Computed values

Bi₂PbTe₄ in I4̄m2
functional: r2SCAN
remark: doubtful: it includes the strain energy of another functional's geometry
formation energy per atom: -0.22 eV per atom
expt.: Bi2PbTe4 (R-3m): formation enthalpy = -168.5 kJ/mol (298 K)